Calculated properties

Q: What does HSE give for a (110) slab of PdRh2Ru (P4/mmm) (5.7 Å film)?
A: The work function is 4.97 eV.